Simulation summary

According to r2SCAN, Ta2Ru5AlB2 [P4/mbm] has a mean Bader charge (Ta) of 1.49 e, a mean Bader charge (Ru) of -0.89 e, a mean Bader charge (Al) of 2.00 e and a mean Bader charge (B) of -0.26 e.